Calculated properties

1. KGaH2 (Cmcm), (001)-oriented surface, 18.0 Å thick film: DFT (LDA) electron affinity 2.50 eV
2. matlockite-type CaFCl, substitutional oxygen on the chlorine site, +1.2% (001) epitaxial strain, dopant fraction 1/8: DFT-PBEsol cell spin magnetic moment 1 μ_B, largest on-site spin moment 0.899 μ_B